Computed values

With r²SCAN, we obtain for intermetallic Zr₄Ir₃Pd [Pm] an electrons per atom (filled shells, Zr 4d) of 2.9, a band centre from the Fermi level (filled shells, Zr 4d) of -2.75 eV, an electrons per atom (filled shells, Ir 5d) of 8.0, a band centre from the Fermi level (filled shells, Ir 5d) of -3.09 eV, an electrons per atom (filled shells, Pd 4d) of 9.2 and a band centre from the Fermi level (filled shells, Pd 4d) of -3.90 eV.